DFT results

Crystal & System & Method & Remark & Transition level above valence band of amorphous Si2N2O (0/-1) [eV] & Transition level below conduction band of amorphous Si2N2O (0/-1) [eV] \\
\hline
near-interface Si vacancy in Si₂N₂O/Si(001) & 2.1 Å deep on the Si side of interface 2, 4 Si bonds at the site & HSE & one site in one model; one charge is only metastable; this method missed its lab check & 2.93 & 2.08 \\